First-principles data

[r²SCAN+rVV10] Zr2Al2O7 in non-crystalline form, one H2 molecule, at rest in the deepest energy well of a single cell, centered 2.57 Å from the closest atom of the undisturbed matrix, with a closest contact of 2.24 Å between H and O (remark: a learned potential made the glass; for the intact gas, which may also react with the glass): guest harm. vib. freq. (highest, glass fixed) = 4270 cm⁻¹, 2nd highest harmonic frequency of the guest (host atoms fixed) = 630 cm⁻¹, 3rd highest harmonic frequency from the guest-only partial Hessian = 550 cm⁻¹, 4th highest harmonic vibrational wavenumber of the guest in the rigid glass = 470 cm⁻¹, 5th highest harmonic vibrational wavenumber of the guest in the rigid glass = 340 cm⁻¹, 6th highest harmonic vibrational wavenumber of the guest in the rigid glass = 290 cm⁻¹
[r²SCAN+rVV10] Hf2Si2O5N2 in non-crystalline form, one H2 molecule, at one cell's bottleneck, in a ring of 3 Hf, 2 Si, 2 N and 3 O atoms, centred 1.61 Å from the nearest atom of the undisturbed glass, closest contact H to O 1.75 Å, at the transition state (remark: a learned potential made the glass): guest harm. vib. freq. (highest, glass fixed) = 4080 cm⁻¹, 2nd highest harmonic frequency of the guest (host atoms fixed) = 910 cm⁻¹, 3rd highest harmonic frequency from the guest-only partial Hessian = 840 cm⁻¹, 4th highest harmonic vibrational wavenumber of the guest in the rigid glass = 540 cm⁻¹, 5th highest harmonic vibrational wavenumber of the guest in the rigid glass = 460 cm⁻¹
[r²SCAN+rVV10] phosphosilicate glass (PSG) with P:Si = 1:8 (Si32P4O74 model), one NO molecule, at one cell's bottleneck, in a ring of 6 Si, 2 P and 8 O atoms, centred 1.5 Å from the nearest atom of the undisturbed glass, closest contact N to O 2.16 Å, at the transition state (remark: the glass is a bond-switching model; the search can miss sites where the gas takes an electron or reacts): guest harm. vib. freq. (highest, glass fixed) = 1870 cm⁻¹, 2nd highest harmonic frequency of the guest (host atoms fixed) = 320 cm⁻¹, 3rd highest harmonic frequency from the guest-only partial Hessian = 270 cm⁻¹, 4th highest harmonic vibrational wavenumber of the guest in the rigid glass = 200 cm⁻¹, 5th highest harmonic vibrational wavenumber of the guest in the rigid glass = 160 cm⁻¹
[r²SCAN+rVV10] ZrSiO4 in non-crystalline form, one H2 molecule, at rest in the deepest energy well of a single cell, centered 2.52 Å from the closest atom of the undisturbed matrix, with a closest contact of 2.34 Å between H and O (remark: a learned potential made the glass): guest harm. vib. freq. (highest, glass fixed) = 4260 cm⁻¹, 2nd highest harmonic frequency of the guest (host atoms fixed) = 750 cm⁻¹, 3rd highest harmonic frequency from the guest-only partial Hessian = 520 cm⁻¹, 4th highest harmonic vibrational wavenumber of the guest in the rigid glass = 430 cm⁻¹, 5th highest harmonic vibrational wavenumber of the guest in the rigid glass = 300 cm⁻¹, 6th highest harmonic vibrational wavenumber of the guest in the rigid glass = 200 cm⁻¹